Zr4S5O3 (space group Pm) by GGA-PBEsol (remark: doubtful: the cell and its end members may not have kept one structure) -> alloy formation enthalpy from the Pnma parent compounds ZrO₂ and ZrS₂ 104.9 meV atom⁻¹
orthorhombic Zr₂S₃O (space group #26) by GGA-PBEsol (remark: doubtful: the cell and its end members may not have kept one structure) -> alloy formation enthalpy from the Pnma parent compounds ZrO₂ and ZrS₂ 31.27 meV atom⁻¹